Formula	Space group	System	Theory	Remark	Result
β-cobalt aluminide	-	+2.25% uniaxial deformation along [001]	PET-MAD-S 1.6 (machine-learned potential)	-	total energy per atom referenced to zero strain 4.518 meV/atom; uniaxial stress σ (positive in tension) 5.559 GPa
wurtzite InP	P63mc	+1% uniaxial strain along [0001]	Vashishta (force field)	-	total energy per atom referenced to zero strain 0.859 meV/atom; uniaxial stress σ (positive in tension) 1.083 GPa
ordered W0.5Mo0.5O2	P-6m2	(0001) biaxial strain, ε = -1%	PBE+D3(BJ)	doubtful	total energy per atom referenced to zero strain 5.249 meV/atom
CdSeTeZn	Pm	(001) biaxial strain, ε = +1%	Stillinger-Weber (force field)	-	total energy per atom referenced to zero strain 1.677 meV/atom; mean in-plane normal stress in the tension-positive convention 0.950 GPa
PZT 50/50	Pmm2	(010) biaxial strain, ε = +1.5%	LDA+U	-	total energy per atom referenced to zero strain 4.479 meV/atom; mean in-plane normal stress in the tension-positive convention 3.483 GPa
BrCl2CsSn perovskite	P4/mmm	(001) biaxial strain, ε = +1%	PET-OMAD-S (machine-learned potential)	-	total energy per atom referenced to zero strain 1.331 meV/atom; mean in-plane normal stress in the tension-positive convention 0.595 GPa
In3Ga2PAs4	Imm2	+2.25% shear strain between [001] and [010]	LDA	-	total energy per atom referenced to zero strain 1.725 meV/atom; shear stress component 0.973 GPa
MnFeNi2 intermetallic	I-4m2	(001) biaxial strain, ε = +3.6%	CHGNet 0.3.0 (machine-learned potential)	not the ground state; doubtful: it relaxed to a cell whose proportions differ from the given one's by over 8%	total energy per atom referenced to zero strain 5.322 meV/atom; mean in-plane normal stress in the tension-positive convention 1.685 GPa
titanium niobium aluminum carbide (TiNbAlC)	P-6m2	+1.6% equibiaxial strain in (0001), other strain components zero	PET-OMAD-S (machine-learned potential)	-	total energy per atom referenced to zero strain 7.544 meV/atom; mean in-plane normal stress in the tension-positive convention 5.204 GPa
platinum iridium silicide (PtIrSi2)	Pmn21	+2% equibiaxial strain in (001), other strain components zero	PET-OMat-S (machine-learned potential)	-	total energy per atom referenced to zero strain 16.73 meV/atom; mean in-plane normal stress in the tension-positive convention 8.594 GPa
CoGeNiSi	P4mm	+3% equibiaxial strain in (100), other strain components zero	PET-OMat-S (machine-learned potential)	-	total energy per atom referenced to zero strain 22.71 meV/atom; mean in-plane normal stress in the tension-positive convention 9.240 GPa
cesium rubidium oxide (CsRbO)	F-43m	(001) biaxial strain, ε = -1.5%	PBEsol	-	total energy per atom referenced to zero strain 3.080 meV/atom; mean in-plane normal stress in the tension-positive convention -1.142 GPa
barium strontium niobium oxide (Ba3SrNb2O9)	P-3m1	+2% [0001] uniaxial strain, lateral dimensions fixed	PET-MAD-S 1.6 (machine-learned potential)	-	total energy per atom referenced to zero strain 1.756 meV/atom; uniaxial stress σ (positive in tension) 1.787 GPa
ordered Ge0.5Si0.5O2	Cmmm	+3% uniaxial deformation along [010]	r2SCAN	doubtful: it includes the strain energy of another functional's geometry	total energy per atom referenced to zero strain 13.01 meV/atom
lithium strontium germanide (LiSr2Ge3)	Pnnm	-1% uniaxial deformation along [010]	MACE-MPA-0 (machine-learned potential)	-	total energy per atom referenced to zero strain 0.529 meV/atom; uniaxial stress σ (positive in tension) -0.664 GPa
Pd3Ag3Sn2 intermetallic	Pmm2	(001) biaxial strain, ε = +3%	MACE-MPA-0 (machine-learned potential)	-	total energy per atom referenced to zero strain 10.02 meV/atom; mean in-plane normal stress in the tension-positive convention 2.835 GPa
wurtzite magnesium oxide	P63mc	(10-10) biaxial strain, ε = +2%	rigid-ion Morse (force field)	-	total energy per atom referenced to zero strain 3.221 meV/atom; mean in-plane normal stress in the tension-positive convention 2.192 GPa
barium monoferrite (BaFe2S4)	I4/m	+2.4% biaxial strain in the (001) plane, other dimensions held	r2SCAN	doubtful	total energy per atom referenced to zero strain 5.666 meV/atom
rock-salt lanthanum monotelluride	Fm-3m	(110) biaxial strain, ε = +1.5%	PET-OMat-S (machine-learned potential)	-	total energy per atom referenced to zero strain 3.571 meV/atom; mean in-plane normal stress in the tension-positive convention 1.098 GPa
ordered Sn0.5Si0.5O2	F222	(001) biaxial strain, ε = -3%	PBE+D3(BJ)	-	total energy per atom referenced to zero strain 5.624 meV/atom; mean in-plane normal stress in the tension-positive convention -1.738 GPa
Ag5FCl4	I4/mmm	+2% biaxial strain in the (100) plane	PET-OMAD-S (machine-learned potential)	-	total energy per atom referenced to zero strain 2.448 meV/atom; mean in-plane normal stress in the tension-positive convention 0.980 GPa
silica	Ima2	-0.75% uniaxial deformation along [100]	Tersoff (force field)	-	total energy per atom referenced to zero strain 0.134 meV/atom; uniaxial stress σ (positive in tension) -0.291 GPa
Bi4O4Cl3Br	Amm2	+3% biaxial strain in the (001) plane	SevenNet-0+D3(BJ) (machine-learned potential)	-	total energy per atom referenced to zero strain 12.38 meV/atom; mean in-plane normal stress in the tension-positive convention 3.344 GPa
beta-SrSi2	I41/amd	+1.2% uniaxial strain along [001]	CHGNet 0.3.0 (machine-learned potential)	-	total energy per atom referenced to zero strain 0.369 meV/atom; uniaxial stress σ (positive in tension) 0.416 GPa
Cd2S2SeZn	P3m1	+2.4% uniaxial deformation along [11-20]	SevenNet-0 (machine-learned potential)	-	total energy per atom referenced to zero strain 2.037 meV/atom; uniaxial stress σ (positive in tension) 1.081 GPa
Zr3TiO8	I-42m	-1% biaxial strain in the (001) plane	rigid-ion Morse (force field)	-	total energy per atom referenced to zero strain 4.461 meV/atom; mean in-plane normal stress in the tension-positive convention -6.495 GPa
lead tin selenide (PbSn4Se5)	I4/mmm	+2.25% uniaxial deformation along [100]	SCAN	-	total energy per atom referenced to zero strain 2.038 meV/atom; uniaxial stress σ (positive in tension) 1.113 GPa
strontium lead titanium oxide (Sr2PbTi3O9)	P4/mmm	(001) biaxial strain, ε = -0.5%	PBE	-	total energy per atom referenced to zero strain 0.752 meV/atom; mean in-plane normal stress in the tension-positive convention -1.710 GPa
In2AlAsSb2	Pm	+1% biaxial strain in the (010) plane, other dimensions held	CHGNet 0.3.0 (machine-learned potential)	-	total energy per atom referenced to zero strain 1.750 meV/atom; mean in-plane normal stress in the tension-positive convention 0.814 GPa
zirconium titanium nitride (ZrTi2N3)	P-3m1	+3% equibiaxial strain in (10-10), other strain components zero	PET-OMat-S (machine-learned potential)	-	total energy per atom referenced to zero strain 32.94 meV/atom; mean in-plane normal stress in the tension-positive convention 15.73 GPa
yttrium lutetium oxide (YLuO3)	P3m1	(0001) biaxial strain, ε = -3%	PET-OMAD-S (machine-learned potential)	-	total energy per atom referenced to zero strain 7.352 meV/atom; mean in-plane normal stress in the tension-positive convention -4.013 GPa
W2MoGe3Si3	I4mm	+2% biaxial strain in the (001) plane, other dimensions held	r2SCAN	-	total energy per atom referenced to zero strain 16.77 meV/atom; mean in-plane normal stress in the tension-positive convention 9.171 GPa